First-principles data

With rev-vdW-DF2, we obtain for a neutral O interstitial in ReNCl4 [I4] (24-atom cell, from the pure elements) a defect formation energy of 0.11 eV.
With vdW-DF, we obtain for the sodium lithium silver fluoride NaLi2Ag2F5 [Imm2] a volume of 13.6 Å³/atom.
Calculations on Ga4Al2Sb3N3 [Pm] with DFT (PBEsol) yield a density of 5.466 g/cm³, a mean distance to the nearest neighbour of 2.182 Å, a lattice constant a of 5.662 Å, a lattice constant b of 3.195 Å, a lattice constant c of 12.48 Å and a β of the conventional cell of 95.20 °.
Calculations on a phosphorus atom occupying a tin lattice site in cobalt indium tin sulfide Co3InSnS2 [R-3m] (site fraction 1/4) with DFT (PBEsol) yield a substitution energy of 0.79 eV.
Calculations on the (0001) surface of Sc2O3 [P-3m1] (5.6 Å film) with PET-OMat-S+D3(BJ) (machine-learned potential) yield a surface energy of 0.82 J/m2.
Calculations on Si2GeO6 [C222] with r²SCAN+rVV10 yield a calculated band gap of 5.24 eV.
With WC, we obtain for a (001) surface slab of CaAg intermetallic (around 14 angstroms thick, outermost silver swapped out for gold) a density of states within about 0.2 eV of the Fermi level of 0.603 states/eV per atom.
Calculations on the (10-10) face of wurtzite GaN [P6_3mc] (film 8.4 angstroms in thickness) with revPBE+D3(BJ) yield an ionization energy of 5.53 eV. Experimentally, GaN (P63mc) has an ionisation energy of 7.5 eV (p-type; sum of electron affinity and band gap).